{"compound": "bare Ge(100)-p(2×2), buckled-dimer reconstruction", "system": "reaction InMe2* → InMe* + Me* (further dissociation; following InMe3 → InMe2* + Me*; the grafted In is bonded to two Ge of the surface), 1.28 nm² surface cell", "method": "r2SCAN+rVV10", "remark": "not checked against measurements", "reaction energy [eV]": -0.75, "ΔEr (product at best site found) [eV]": -1.08}
{"compound": "WOCl4···GeH3 pre-reaction complex for gas-phase abstraction leading to WOCl3 + GeH3Cl", "system": "S = 1/2", "method": "ωB97X-D3(BJ)", "relative entropy at 298 K and 1 bar (vs. separated reactants) [J/(mol K)]": -138.7, "length of the extra tungsten-germanium bond connecting the two reaction partners [Å]": 3.08, "W-Ge MBO (additional reactant–reactant bond)": 0.34, "net Hirshfeld charge on the first reactant moiety [e]": -0.09, "spin density summed over the first reactant's atoms": 0.34}
{"compound": "InGaZnO4 in the amorphous phase", "system": "In atom (bonded to 6 O; 3.56 Å from the defect) at an O vacancy with one H 2.3 Å away (charge +1; as H on metal; the missing O was bonded to 1 In, 1 Ga and 2 Zn; the metals nearest to the vacant site are Ga at 2.0 Å, Zn at 2.2 Å, Zn at 2.4 Å, In at 3.0 Å and Ga at 3.1 Å)", "method": "LAK on r2SCAN geometries", "remark": "such values missed their lab check, which had only other elements; a learned potential made the glass", "quadrupole coupling constant C_Q of ¹¹⁵In [MHz]": -102}
{"compound": "cubic zinc-blende AlN with 8.33% of the cations substituted by Mg and 4.17% by V", "system": "fully relaxed Al42Mg4V2N48 supercell, one special quasi-random structure", "method": "HSE06 on r2SCAN+rVV10 geometries", "remark": "not checked against measurements", "valence band edge relative to the wurtzite VBM, with levels aligned at the anions [eV]": 0.77, "shift of the conduction band minimum from its wurtzite-phase value, referenced to the anions [eV]": -0.30}
{"compound": "individual O atom on a defect-free, free-standing trigonal prismatic (1H) WSe2 monolayer", "system": "at its landing spot on the sheet", "method": "HSE06-D3(BJ) on r2SCAN+rVV10 geometries", "theoretical zone-center energy gap in a periodic sheet of 81 atoms [eV]": 2.00}
{"compound": "cubic Y2O3", "system": "N(O)–Ge(Y) pair, charge +1, C1 symmetry, atom: the defect's N, with 1 Ge, 3 Y and 5 O as neighbours", "method": "r2SCAN meta-GGA", "largest principal self-force constant with all other atoms frozen [eV/Å²]": 19.1, "intermediate principal value of the onsite force-constant tensor Φii (all other atoms clamped) [eV/Å²]": 5.39, "self-force constant along the softest principal axis with the rest of the lattice frozen [eV/Å²]": 4.99}
{"compound": "clean AlN(10-10) surface", "system": "F atom (bonded to Al of the surface; the higher in binding energy of 2 such) of reacted hexafluorobutadiene (split into 3 × F (on Al) and C4F3 (on Al and N)), 1.08 nm⁻² coverage", "method": "r2SCAN on r2SCAN+rVV10 geometries", "remark": "other products may be lower", "Q_Bader of F (ground state) [e]": -0.86, "final-state Bader charge of F, including the core-hole charge [e]": -0.01, "extra electrons in the adsorbate's Bader volumes with the core hole relative to the ground state (overestimate of charge transfer)": 0.16}
{"compound": "gaseous CCl2BrI", "system": "name: bromodichloroiodomethane", "method": "binary-encounter-Bethe (BEB) theory on G0W0 levels//ωB97X-D3(BJ)", "remark": "not checked against measurements", "Maxwell-averaged electron ionisation rate coefficient ⟨σv⟩ at Te = 2 eV [m³/s]": 5.7e-16, "Maxwell-averaged electron ionisation rate coefficient ⟨σv⟩ at Te = 3 eV [m³/s]": 4.7e-15, "Maxwell-averaged electron ionisation rate coefficient ⟨σv⟩ at Te = 5 eV [m³/s]": 2.9e-14, "Maxwell-averaged electron ionisation rate coefficient ⟨σv⟩ at Te = 10 eV [m³/s]": 1.4e-13}
{"compound": "reaction of adsorbed HI with adsorbed F to give adsorbed HF and adsorbed I on Mo(110) pre-covered with 10.7 F atoms per nm²", "system": "surface cell area 1.12 nm²", "method": "RPBE//rev-vdW-DF2", "remark": "the layer has a lower arrangement that the search missed", "change in apparent activation energy relative to the clean surface, both measured from the gas phase [eV]": 0.90}
{"compound": "α-cristobalite SiO2(101) with 4.9 single silanols per nm²", "system": "band of the O-C stretch of CH3 bonded to O (2 modes per cell) at the reacting site after the step O-H* + Si(nPr)(OMe)3 → O-Si(nPr)(OMe)2* + MeOH, 1.6 nm² cell", "method": "rev-vdW-DF2", "remark": "not checked against measurements; the product may have lower forms", "infrared intensity per cell for polarization perpendicular to the surface [km/mol]": 220}
{"compound": "C", "space_group": "Fd-3m", "system": "Be on C's site next to Mg on C's site, in its lowest form at each charge", "method": "r2SCAN meta-GGA", "lowest of the three principal elastic dipole components, charge -1, Fermi level pinned to the VBM (positive = lattice dilation) [eV]": 19.0, "intermediate principal double-force moment of the defect (elastic dipole, positive = expansive), charge -1, Fermi level at the top of the valence band [eV]": 31.5, "largest principal value of the elastic dipole tensor in charge state -1 with the Fermi level at the VBM (positive for lattice expansion) [eV]": 41.1}
{"compound": "β-Ga2O3", "space_group": "C2/m, monoclinic", "system": "V(O)–Be(Ga) pair, charge 0, spin 1/2, on the Ga site with 4 O at a mean 1.84 Å and the O site with 3 Ga at a mean 1.91 Å, about Cs symmetry, nucleus: O with 4 Ga at 1.88 to 2.07 Å, 2.06 Å from the atom with the most spin", "method": "PBEsol on HSE06 geometries", "remark": "this charge is never the stable one", "¹⁷O Fermi contact term [MHz]": -128, "electron–nuclear dipolar coupling constant T for ¹⁷O (A∥ = A_iso + 2T) [MHz]": -7.71, "¹⁷O nuclear quadrupole coupling e²Qq/h [MHz]": -2.63, "site spin magnetisation (Voronoi-cell integration) [electrons]": 0.068}
{"compound": "H added to a regular Si-Si bond near the interface of SiO2 on Si-strained Si0.75Ge0.25(001)", "system": "1.6 Å deep in Si0.75Ge0.25, measured from interface 1", "method": "r2SCAN meta-GGA", "remark": "one site in one model; its depth differs with its charge; not checked against measurements", "H trapping energy relative to the H interstitial 8.3 Å into Si0.75Ge0.25 (positive = bound), EF = EC of Si0.75Ge0.25 [eV]": 0.21}
{"compound": "the gas-phase protolysis ZrCl3F + HF → ZrCl2F2 + HCl", "method": "PBE0-D3(BJ)//ωB97X-D3(BJ)", "remark": "the same calculation in ωB97M-V missed its lab check on activation energies", "activation enthalpy at 298 K relative to the separated reactants on the singlet surface [kJ/mol]": -6.4}
{"compound": "reaction ZrCp2Cl2* → Zr(cyclo[CCHCHCHCH])CpCl2* + H* on Al-terminated D023-ZrAl3(110)", "method": "r2SCAN+rVV10//rev-vdW-DF2", "remark": "the same calculation in rev-vdW-DF2 missed its lab check", "activation energy (Ea) relative to the adsorbed reactant state [eV]": 0.89, "ETS relative to the gas-phase reactant [eV]": -0.15}
{"compound": "GaP", "system": "O(P)–Mg(Ga) pair, charge -1, spin 1/2, about Cs symmetry, nucleus: Ga with 4 P at 2.36 to 2.37 Å, 3.9 Å from the atom with the most spin", "method": "DD-PBE0 on HSE06 geometries", "site spin magnetisation (Voronoi-cell integration) [electrons]": 0.020}
{"compound": "additional cobalt atom in the amorphous Al2SiO5 matrix", "system": "net charge -1, mean of per-cell minimum-energy sites", "method": "r2SCAN meta-GGA", "remark": "a learned potential made the glass", "Bader charge of Co [e]": 0.61, "total magnetization [μB]": 2}
{"compound": "surface dissociation step CH2CCH* + * → CHCCH* + H* on Hf/N-terminated HfN(100)", "method": "r2SCAN+rVV10//rev-vdW-DF2", "remark": "the same calculation in rev-vdW-DF2 missed its lab check", "activation energy (Ea) relative to the adsorbed reactant state [eV]": 1.17}
{"compound": "PH3* on Al/Cu-terminated η2-CuAl(001), Miller indices in the b < c < a setting", "method": "rev-vdW-DF2", "ΔZPE of adsorption [eV]": 0.06, "q_ads (Bader) [e]": -0.12, "work-function difference between the surface with and without the adsorbate, one adsorbate per 1.23 nm² [eV]": -0.50, "highest-frequency harmonic mode of the adsorbate [cm-1]": 2340}
{"compound": "c-In2O3", "system": "vanadium atom occupying an In lattice site, charge +1, spin 1/2, on the In site with 6 O at a mean 2.19 Å, about C2 symmetry, nucleus: In with 6 O at 2.11 to 2.26 Å, 3.83 Å from the atom with the most spin, mean of 2 alike", "method": "DD-PBE0 on HSE06 geometries", "remark": "the isotropic part lacks core polarization", "isotropic hyperfine coupling constant a_iso for ¹¹⁵In [MHz]": 18.1, "¹¹⁵In dipolar hyperfine coupling T (A∥ = A_iso + 2T) [MHz]": 0.56}
{"compound": "non-crystalline In-Ga oxide of metal composition In:Ga = 2:1", "system": "In atom (bonded to 7 O; to 6 O without the defect; 3.98 Å from the defect) at interstitial H (charge -1; as H on metal; nearest metals In at 1.8 Å, Ga at 2.5 Å, Ga at 2.8 Å, Ga at 2.9 Å and Ga at 3.0 Å)", "method": "r2SCAN meta-GGA", "remark": "not checked against measurements; a learned potential made the glass; usually not the lowest form at this charge; includes a lasting rearrangement of the glass; without the cell's charged background, about 0.2 eV higher per unit of positive charge; with the core hole its sign may differ", "initial-state ΔBE(In 1s) vs. the In mean in the defect-free film [eV]": 0.22, "defect-induced initial-state shift in the In 1s binding energy of the same atom [eV]": 0.33}
{"compound": "m-HfO2", "system": "Sn(Hf)–Sn(Hf) pair, charge -2, atom: Sn with 7 O at 2.16 to 2.63 Å, part of the defect", "method": "r2SCAN ΔSCF", "remark": "such values missed their lab check, which had only other elements", "Sn 3d core-level shift with respect to Sn_Hf in the 0 charge state [eV]": -2.31, "Sn 3d initial-state CLS vs. Sn_Hf (q = 0) [eV]": -2.14, "core-hole screening contribution to the Sn 3d binding-energy shift with respect to substitutional Sn_Hf with charge 0 [eV]": -0.17}
{"compound": "surface dissociation step SiHI* + * → SiI* + H* on Si/Ti-terminated Ti5Si3(0001)", "method": "harmonic transition-state theory on rev-vdW-DF2", "remark": "this method missed its lab check on barriers; the program warned about an electronic state", "200 °C forward rate constant, log10(k/s⁻¹)": 4.3, "300 °C forward rate constant, log10(k/s⁻¹)": 5.9, "400 °C forward rate constant, log10(k/s⁻¹)": 7.0, "log10 of the reverse rate constant in s⁻¹ at 300 °C, per site at unit coverages": 0.6}
{"compound": "clean MgO(100) surface", "system": "ligand transfer O* + CH3COCl → O-CO(CH3)* + Cl*, which hands Cl to a top Mg atom (originally bonded to 5 O), 1.41 nm² surface cell", "method": "transition-state theory on r2SCAN+rVV10", "remark": "not checked against measurements", "log10 of the reaction rate per free site (s⁻¹) from the gas at 1 Torr and 250 °C": 4.2, "log10 of the reaction rate per free site (s⁻¹) from the gas at 1 Torr and 350 °C": 3.6, "log10 k (k in s⁻¹) at 150 °C, starting from the adsorbed state": 10.7, "log10 k (k in s⁻¹) at 250 °C, starting from the adsorbed state": 10.9, "log10 k (k in s⁻¹) at 350 °C, starting from the adsorbed state": 11.0}
{"compound": "Co", "space_group": "P63/mmc, hexagonal", "system": "fully relaxed (0001)[1-100] shear deformation", "method": "DFT (PBEsol)", "deformation energy (1.4% strain in shear) [meV per atom]": 0.7, "deformation energy (3.5% strain in shear) [meV per atom]": 4.4, "deformation energy (7% strain in shear) [meV per atom]": 17.0, "deformation energy (8.8% strain in shear) [meV per atom]": 25.5, "deformation energy (9.4% strain in shear) [meV per atom]": 28.6, "deformation energy (10.5% strain in shear) [meV per atom]": 34.5}
{"compound": "one Ta_N substitutional defect at 2.1 Å depth under the TiN(100) surface", "system": "optimized geometry has Ta off its nominal site", "method": "rev-vdW-DF2", "remark": "metastable, as a structure with a displaced host atom lies over 1 eV lower", "z(Ta) − z(top atoms of clean surface) [Å]": -2.52, "off-site displacement of Ta [Å]": 0.83, "closest tantalum–titanium contact distance [Å]": 2.23, "closest tantalum–nitrogen contact distance [Å]": 2.30, "Bader charge on Ta [e]": -0.14, "maximum host-atom displacement [Å]": 0.55}
{"compound": "gaseous P(NH2)2", "system": "name: diamidophosphorus", "method": "binary-encounter-Bethe (BEB) theory on G0W0 levels//ωB97X-D3(BJ)", "remark": "this method missed its lab check", "peak electron-impact total ionization cross section (TICS) [Å²]": 9.69}
{"compound": "theta-Al2O3", "system": "Mg(Al)–Hf(Al) pair, charge -1, spin 1/2, on the Al site with 6 O at a mean 1.93 Å and the Al site with 6 O at a mean 1.93 Å, about C1 symmetry, nucleus: Al with 4 O at 1.75 to 1.80 Å, 3.01 Å from the atom with the most spin", "method": "HSE06 hybrid DFT", "remark": "the isotropic part lacks core polarization", "²⁷Al isotropic hyperfine coupling constant [MHz]": 15.4, "axial part b of the aluminum-27 hyperfine interaction (A∥ = A_iso + 2b) [MHz]": 5.98}
{"compound": "(2×1)-reconstructed Si(100) surface with each dimer atom capped by one H", "system": "surface Si atom (bonded to 2 H and 2 Si; 0.1 Å above the adsorbate-free surface's top heavy atom) beside adsorbed atomic H, 0.85 nm⁻² coverage", "method": "HSE06 ΔSCF on r2SCAN+rVV10 geometries", "remark": "its lab check passed, but had no case like this; a bond of the surface opens", "EB(Si 2p3/2) (adsorbate-free surface E_vac = 0, calibrated to one experimental line) [eV]": 104.32, "ΔBE(Si 2p3/2) vs. the substrate peak [eV]": 0.41}
{"compound": "SnSSe (Se-Sn-S from the top) on ZrSe2 halfway between AbC AbC and AbC BcA stacking", "system": "atomic planes listed from the bottom, A/B/C for anions, layers strained to share one in-plane unit cell", "method": "HSE06-D3(BJ) on r2SCAN+rVV10 geometries", "remark": "not checked against measurements; sensitive to the layer spacing, which this method didn't relax", "stacking energy relative to AbC AbC [meV per unit cell]": 42.03}
{"compound": "a-In–Ga–Zn–O with cation ratio In:Ga:Zn = 4:2:3", "system": "O atom (bonded to 3 In; 2.49 Å from the defect) at an O vacancy (charge +2; the missing O was bonded to 4 In; nearest metals In at 2.3 Å, In at 2.5 Å, In at 2.6 Å, Zn at 3.2 Å and In at 3.4 Å)", "method": "LAK on r2SCAN geometries", "remark": "such values missed their lab check; a learned potential made the glass", "¹⁷O NMR quadrupolar coupling parameter C_Q [MHz]": 3.81}
{"compound": "a-In–Ga–Zn–O with cation ratio In:Ga:Zn = 2:1:2", "system": "O atom (neighbours Ga at 1.88 Å (which has 4 O), In at 2.06 Å (4 O), In at 2.23 Å (6 O); 1.68 Å from the defect) at an O vacancy (charge +2; the missing O was bonded to 1 In, 1 Ga and 1 Zn; nearest metals Ga at 1.9 Å, Zn at 2.0 Å, In at 2.6 Å, Ga at 3.3 Å and Ga at 3.3 Å)", "method": "HSE06 on r2SCAN geometries", "remark": "such values missed their lab check; a learned potential made the glass; includes a lasting rearrangement of the glass", "¹⁷O NMR quadrupolar coupling parameter C_Q [MHz]": 5.04, "asymmetry parameter η of the electric field gradient tensor": 0.24}